{"formula": "MgFe2O4", "sg": "Imma", "xc": "DFT-LDA", "remark": "the same as without the splitting, since it is a metal in LDA", "highest phonon at Γ with LO-TO splitting [cm⁻¹]": 646}
{"formula": "pyrophanite (MnO3Ti)", "xc": "DFT-LDA", "highest phonon at Γ with LO-TO splitting [cm⁻¹]": 642}
{"formula": "pyrope garnet Al2Mg3O12Si3", "xc": "PBEsol, harmonic, on the crystal relaxed again in that", "highest phonon at Γ with LO-TO splitting [cm⁻¹]": 1038}
{"formula": "huebnerite MnO4W", "xc": "r²SCAN+D4", "remark": "with HSE06's ε∞", "highest phonon at Γ with LO-TO splitting [cm⁻¹]": 883}
{"formula": "CaF2", "sg": "Fm-3m", "experiment": "zone-centre LO phonon 463 cm⁻¹ (fluorite, 298 K)", "xc": "revPBE", "highest phonon at Γ with LO-TO splitting [cm⁻¹]": 434, "LO phonon at Γ [cm⁻¹]": 434}
{"formula": "Hf2La2O7 pyrochlore", "xc": "r2SCAN meta-GGA", "highest phonon at Γ with LO-TO splitting [cm⁻¹]": 756}
{"formula": "tetragonal BaMoO4", "xc": "r²SCAN+D4", "highest phonon at Γ with LO-TO splitting [cm⁻¹]": 915}
{"formula": "wurtzite CdSe", "experiment": "zone-centre LO phonon 210 cm⁻¹ (hexagonal, 298 K)", "xc": "r²SCAN+rVV10", "highest phonon at Γ with LO-TO splitting [cm⁻¹]": 207}
{"formula": "CrK2O4", "sg": "Pnma", "xc": "revPBE", "remark": "it relaxed far from the starting structure", "highest phonon at Γ with LO-TO splitting [cm⁻¹]": 928}
{"formula": "zircon-type LuVO4", "sg": "I41/amd", "xc": "HSEsol", "highest phonon at Γ with LO-TO splitting [cm⁻¹]": 1012}
{"formula": "wurtzite AlN", "sg": "P63mc", "experiment": "zone-centre LO phonon 894 cm⁻¹ (298 K)", "xc": "r²SCAN0", "highest phonon at Γ with LO-TO splitting [cm⁻¹]": 955}
{"formula": "rock-salt ClLi", "experiment": "zone-centre LO phonon 398 cm⁻¹ (NaCl type, infrared reflectivity oscillator fit)", "xc": "PBE+D3", "highest phonon at Γ with LO-TO splitting [cm⁻¹]": 408, "LO phonon at Γ [cm⁻¹]": 408}
{"formula": "cubic ZrO2", "sg": "Fm-3m", "experiment": "zone-centre LO phonon 680 cm⁻¹ (fluorite)", "xc": "r²SCANh", "highest phonon at Γ with LO-TO splitting [cm⁻¹]": 681, "LO phonon at Γ [cm⁻¹]": 681}
{"formula": "inverse spinel Fe3O4", "xc": "r²SCAN+D4", "remark": "the same as without the splitting, since it is a metal in r²SCAN+D4", "highest phonon at Γ with LO-TO splitting [cm⁻¹]": 650}
{"formula": "Ag2MoO4", "sg": "Fd-3m", "xc": "DFT (PBE)", "highest phonon at Γ with LO-TO splitting [cm⁻¹]": 832}
{"formula": "ClHg", "sg": "I4/mmm", "xc": "DFT (PBEsol)", "highest phonon at Γ with LO-TO splitting [cm⁻¹]": 280}
{"formula": "hcp Zn", "sg": "P63/mmc", "xc": "DFT-LDA", "remark": "the same as without the splitting, since it has no polar mode", "highest phonon at Γ with LO-TO splitting [cm⁻¹]": 170}
{"formula": "orthorhombic PdSe2", "sg": "Pbca", "xc": "DFT (PBE)", "highest phonon at Γ with LO-TO splitting [cm⁻¹]": 253}
{"formula": "zinc-blende ZnSe", "sg": "F-43m", "experiment": "zone-centre LO phonon 250 cm⁻¹ (zincblende, 298 K)", "xc": "DFT (PBE)", "highest phonon at Γ with LO-TO splitting [cm⁻¹]": 235, "LO phonon at Γ [cm⁻¹]": 235}
{"formula": "chalcopyrite ZnSnP2", "sg": "I-42d", "xc": "r²SCAN+D3", "highest phonon at Γ with LO-TO splitting [cm⁻¹]": 366}
{"formula": "WOCl4", "sg": "I4", "xc": "r²SCANh", "highest phonon at Γ with LO-TO splitting [cm⁻¹]": 951}
{"formula": "CuCrO2", "sg": "R-3m", "xc": "HSE06+D3", "highest phonon at Γ with LO-TO splitting [cm⁻¹]": 801}
{"formula": "tetragonal BiIO", "sg": "P4/nmm", "xc": "revPBE", "remark": "it relaxed far from the starting structure", "highest phonon at Γ with LO-TO splitting [cm⁻¹]": 455}
{"formula": "orthorhombic YFeO3", "sg": "Pnma", "xc": "B3LYP", "highest phonon at Γ with LO-TO splitting [cm⁻¹]": 641}
{"formula": "fluorite-type Cl2Sr", "experiment": "zone-centre LO phonon 228 cm⁻¹ (fluorite, F1u mode, infrared)", "xc": "RPBE", "highest phonon at Γ with LO-TO splitting [cm⁻¹]": 206, "LO phonon at Γ [cm⁻¹]": 206}
{"formula": "α-Sn", "sg": "Fd-3m", "experiment": "zone-centre LO phonon 200 cm⁻¹ (298 K, semiconducting form)", "xc": "MS2", "remark": "the same as without the splitting, since it has no polar mode", "highest phonon at Γ with LO-TO splitting [cm⁻¹]": 176}
{"formula": "rock-salt YbS", "sg": "Fm-3m", "experiment": "zone-centre LO phonon 272 cm⁻¹ (IR)", "xc": "AM05", "remark": "the same as without the splitting, since it is a metal in AM05", "highest phonon at Γ with LO-TO splitting [cm⁻¹]": 237}
{"formula": "Cs2F6Hf", "sg": "P-3m1", "xc": "DFT (PBEsol)", "highest phonon at Γ with LO-TO splitting [cm⁻¹]": 572}
{"formula": "β-Bi2Mo2O9", "xc": "r2SCAN meta-GGA", "highest phonon at Γ with LO-TO splitting [cm⁻¹]": 925}
{"formula": "Ti2InC", "sg": "P63/mmc", "xc": "HSE06 hybrid DFT", "remark": "the same as without the splitting, since it is a metal in HSE06", "highest phonon at Γ with LO-TO splitting [cm⁻¹]": 653}
{"formula": "perovskite CoF3Rb", "xc": "r²SCAN+D3", "remark": "with PBEsol+U's ε∞", "highest phonon at Γ with LO-TO splitting [cm⁻¹]": 475}
{"formula": "zinc-blende MnS", "xc": "revPBE", "highest phonon at Γ with LO-TO splitting [cm⁻¹]": 313, "LO phonon at Γ [cm⁻¹]": 313}